DFT results

1. rhombohedral BiAlO3: SevenNet-0 (machine-learned potential) enthalpy of formation -2.1 eV atom⁻¹
2. tetragonal RhPdBi4 (#123): PET-MAD-S 1.6 (machine-learned potential) enthalpy of formation -0.2 eV atom⁻¹
3. orthorhombic Nb6Se3S (#38): r²SCAN+D3(BJ) enthalpy of formation -0.8 eV atom⁻¹
4. tetragonal LiLuS2 (#141): MS0 enthalpy of formation -2.0 eV atom⁻¹